Calculated properties

With DFT-PBEsol, we obtain for ScZnGa2 in R-3m a directionally averaged resistivity–mean free path product of 16.41 10⁻¹⁶ Ω m², a bulk resistivity × MFP, basal plane of 18.34 10⁻¹⁶ Ω m², a ρλ product along [001] of 13.55 10⁻¹⁶ Ω m², a ν_H of 0.268, a longitudinal sound velocity v_l (polycrystalline) of 4.869 km/s and a transverse acoustic velocity v_T in polycrystalline form of 2.743 km/s.

Calculations on CGeMo2 in R3m with DFT-PBEsol yield a directionally averaged resistivity–mean free path product of 9.374 10⁻¹⁶ Ω m², a bulk resistivity × MFP, basal plane of 8.034 10⁻¹⁶ Ω m², a ρλ product along [001] of 14.07 10⁻¹⁶ Ω m², a ν_H of 0.338, a longitudinal sound velocity v_l (polycrystalline) of 6.138 km/s and a transverse acoustic velocity v_T in polycrystalline form of 3.037 km/s.

With DFT-PBEsol, we obtain for HfZn2Ge (hafnium zinc germanide) in P4/mmm a directionally averaged resistivity–mean free path product of 10.03 10⁻¹⁶ Ω m², a bulk resistivity × MFP, basal plane of 9.641 10⁻¹⁶ Ω m², a ρλ product along [001] of 10.92 10⁻¹⁶ Ω m², a ν_H of 0.280, a longitudinal sound velocity v_l (polycrystalline) of 4.423 km/s and a transverse acoustic velocity v_T in polycrystalline form of 2.446 km/s.

Calculations on BaSrCu in I4mm with DFT-PBEsol yield a directionally averaged resistivity–mean free path product of 17.19 10⁻¹⁶ Ω m², a bulk resistivity × MFP, basal plane of 15.85 10⁻¹⁶ Ω m², a ρλ product along [001] of 20.68 10⁻¹⁶ Ω m², a ν_H of 0.249, a longitudinal sound velocity v_l (polycrystalline) of 2.750 km/s and a transverse acoustic velocity v_T in polycrystalline form of 1.589 km/s.

With DFT-PBEsol, we obtain for MoRuSi in I4mm a directionally averaged resistivity–mean free path product of 10.09 10⁻¹⁶ Ω m², a bulk resistivity × MFP, basal plane of 8.535 10⁻¹⁶ Ω m², a ρλ product along [001] of 15.86 10⁻¹⁶ Ω m², a ν_H of 0.301, a longitudinal sound velocity v_l (polycrystalline) of 6.914 km/s and a transverse acoustic velocity v_T in polycrystalline form of 3.688 km/s.

With DFT-PBEsol, we obtain for TaNbV4 in F-43m a directionally averaged resistivity–mean free path product of 8.159 10⁻¹⁶ Ω m², a ν_H of 0.425, a longitudinal sound velocity v_l (polycrystalline) of 5.256 km/s, a transverse acoustic velocity v_T in polycrystalline form of 1.897 km/s and an elastic-constant Debye temperature T_D of 262.1 K.

Calculations on intermetallic TiNiIn in P6_3/mmc (fixed TiPtIn cell) with DFT (r2SCAN) yield a directionally averaged resistivity–mean free path product of 13.33 10⁻¹⁶ Ω m², a bulk resistivity × MFP, basal plane of 23.44 10⁻¹⁶ Ω m² and a ρλ product along [001] of 7.160 10⁻¹⁶ Ω m².

With DFT-PBEsol, we obtain for intermetallic Ru2PtNi in P4mm a directionally averaged resistivity–mean free path product of 5.065 10⁻¹⁶ Ω m², a bulk resistivity × MFP, basal plane of 4.346 10⁻¹⁶ Ω m², a ρλ product along [001] of 7.571 10⁻¹⁶ Ω m², a ν_H of 0.274, a longitudinal sound velocity v_l (polycrystalline) of 5.881 km/s and a transverse acoustic velocity v_T in polycrystalline form of 3.282 km/s.

Calculations on Ti2AuC (titanium gold carbide) in R3m with DFT-PBEsol yield a directionally averaged resistivity–mean free path product of 11.48 10⁻¹⁶ Ω m², a bulk resistivity × MFP, basal plane of 9.984 10⁻¹⁶ Ω m², a ρλ product along [001] of 16.38 10⁻¹⁶ Ω m², a ν_H of 0.372, a longitudinal sound velocity v_l (polycrystalline) of 5.034 km/s and a transverse acoustic velocity v_T in polycrystalline form of 2.275 km/s.

With DFT-PBEsol, we obtain for WAlN2 (tungsten aluminum nitride) in P3m1 a directionally averaged resistivity–mean free path product of 11.80 10⁻¹⁶ Ω m², a bulk resistivity × MFP, basal plane of 16.15 10⁻¹⁶ Ω m², a ρλ product along [001] of 7.672 10⁻¹⁶ Ω m², a ν_H of 0.322, a longitudinal sound velocity v_l (polycrystalline) of 6.577 km/s and a transverse acoustic velocity v_T in polycrystalline form of 3.374 km/s.

Calculations on intermetallic Rh2PtSn in P4/mmm with DFT-PBEsol yield a directionally averaged resistivity–mean free path product of 9.111 10⁻¹⁶ Ω m², a bulk resistivity × MFP, basal plane of 9.782 10⁻¹⁶ Ω m², a ρλ product along [001] of 8.011 10⁻¹⁶ Ω m², a ν_H of 0.312, a longitudinal sound velocity v_l (polycrystalline) of 5.087 km/s and a transverse acoustic velocity v_T in polycrystalline form of 2.660 km/s.

Calculations on intermetallic BaMg2Zn in R3m with DFT-PBEsol yield a directionally averaged resistivity–mean free path product of 18.80 10⁻¹⁶ Ω m², a bulk resistivity × MFP, basal plane of 15.55 10⁻¹⁶ Ω m², a ρλ product along [001] of 32.31 10⁻¹⁶ Ω m², a ν_H of 0.294, a longitudinal sound velocity v_l (polycrystalline) of 3.401 km/s and a transverse acoustic velocity v_T in polycrystalline form of 1.838 km/s.

With DFT-PBEsol, we obtain for intermetallic Mo2Al in P-3m1 a directionally averaged resistivity–mean free path product of 9.541 10⁻¹⁶ Ω m², a bulk resistivity × MFP, basal plane of 8.748 10⁻¹⁶ Ω m², a ρλ product along [001] of 11.65 10⁻¹⁶ Ω m², a ν_H of 0.320, a longitudinal sound velocity v_l (polycrystalline) of 6.480 km/s and a transverse acoustic velocity v_T in polycrystalline form of 3.336 km/s.

With DFT (r2SCAN), we obtain for VAu in P4/nmm (on the lattice of TiAu) a directionally averaged resistivity–mean free path product of 12.24 10⁻¹⁶ Ω m², a bulk resistivity × MFP, basal plane of 10.33 10⁻¹⁶ Ω m² and a ρλ product along [001] of 19.44 10⁻¹⁶ Ω m².

With DFT-PBEsol, we obtain for Ba2SrSc in P4mm a directionally averaged resistivity–mean free path product of 28.68 10⁻¹⁶ Ω m², a bulk resistivity × MFP, basal plane of 28.83 10⁻¹⁶ Ω m², a ρλ product along [001] of 28.40 10⁻¹⁶ Ω m², a ν_H of 0.226, a longitudinal sound velocity v_l (polycrystalline) of 2.638 km/s and a transverse acoustic velocity v_T in polycrystalline form of 1.569 km/s.

Calculations on intermetallic WRuPtNi in I-4m2 with DFT-PBEsol yield a directionally averaged resistivity–mean free path product of 9.667 10⁻¹⁶ Ω m², a bulk resistivity × MFP, basal plane of 11.17 10⁻¹⁶ Ω m², a ρλ product along [001] of 7.619 10⁻¹⁶ Ω m², a ν_H of 0.304, a longitudinal sound velocity v_l (polycrystalline) of 5.498 km/s and a transverse acoustic velocity v_T in polycrystalline form of 2.918 km/s.

Calculations on intermetallic TaNi2Cu in I4/mmm (fixed HfNi2Cu cell) with DFT (r2SCAN) yield a directionally averaged resistivity–mean free path product of 24.25 10⁻¹⁶ Ω m², a bulk resistivity × MFP, basal plane of 25.03 10⁻¹⁶ Ω m² and a ρλ product along [001] of 22.83 10⁻¹⁶ Ω m².

Calculations on NbZn2Si (niobium zinc silicide) in P4/mmm with DFT-PBEsol yield a directionally averaged resistivity–mean free path product of 9.325 10⁻¹⁶ Ω m², a bulk resistivity × MFP, basal plane of 8.304 10⁻¹⁶ Ω m², a ρλ product along [001] of 12.36 10⁻¹⁶ Ω m², a ν_H of 0.308, a longitudinal sound velocity v_l (polycrystalline) of 5.635 km/s and a transverse acoustic velocity v_T in polycrystalline form of 2.966 km/s.

With DFT-PBEsol, we obtain for intermetallic TiIr2Al in I4/mmm a directionally averaged resistivity–mean free path product of 15.75 10⁻¹⁶ Ω m², a bulk resistivity × MFP, basal plane of 202.0 10⁻¹⁶ Ω m², a ρλ product along [001] of 5.537 10⁻¹⁶ Ω m², a ν_H of 0.283, a longitudinal sound velocity v_l (polycrystalline) of 5.579 km/s and a transverse acoustic velocity v_T in polycrystalline form of 3.068 km/s.

With DFT-PBEsol, we obtain for V2AuC in R-3m a directionally averaged resistivity–mean free path product of 11.52 10⁻¹⁶ Ω m², a bulk resistivity × MFP, basal plane of 9.549 10⁻¹⁶ Ω m², a ρλ product along [001] of 19.58 10⁻¹⁶ Ω m², a ν_H of 0.283, a longitudinal sound velocity v_l (polycrystalline) of 5.802 km/s and a transverse acoustic velocity v_T in polycrystalline form of 3.191 km/s.

With DFT-PBEsol, we obtain for intermetallic BaRhInSn in R3m a directionally averaged resistivity–mean free path product of 16.94 10⁻¹⁶ Ω m², a bulk resistivity × MFP, basal plane of 15.07 10⁻¹⁶ Ω m², a ρλ product along [001] of 22.52 10⁻¹⁶ Ω m², a ν_H of 0.321, a longitudinal sound velocity v_l (polycrystalline) of 3.505 km/s and a transverse acoustic velocity v_T in polycrystalline form of 1.799 km/s.

With DFT-PBEsol, we obtain for ScNiGa in P63/mmc a directionally averaged resistivity–mean free path product of 11.10 10⁻¹⁶ Ω m², a bulk resistivity × MFP, basal plane of 14.04 10⁻¹⁶ Ω m², a ρλ product along [001] of 7.821 10⁻¹⁶ Ω m², a ν_H of 0.291, a longitudinal sound velocity v_l (polycrystalline) of 5.532 km/s and a transverse acoustic velocity v_T in polycrystalline form of 3.002 km/s.

With DFT-PBEsol, we obtain for intermetallic MoRu2Ni in P-6m2 a directionally averaged resistivity–mean free path product of 5.704 10⁻¹⁶ Ω m², a bulk resistivity × MFP, basal plane of 5.430 10⁻¹⁶ Ω m², a ρλ product along [001] of 6.345 10⁻¹⁶ Ω m², a ν_H of 0.315, a longitudinal sound velocity v_l (polycrystalline) of 6.313 km/s and a transverse acoustic velocity v_T in polycrystalline form of 3.281 km/s.

Calculations on intermetallic TaNb2Ga in P4/mmm with DFT-PBEsol yield a directionally averaged resistivity–mean free path product of 15.84 10⁻¹⁶ Ω m², a bulk resistivity × MFP, basal plane of 17.80 10⁻¹⁶ Ω m², a ρλ product along [001] of 12.98 10⁻¹⁶ Ω m², a ν_H of 0.303, a longitudinal sound velocity v_l (polycrystalline) of 5.262 km/s and a transverse acoustic velocity v_T in polycrystalline form of 2.796 km/s.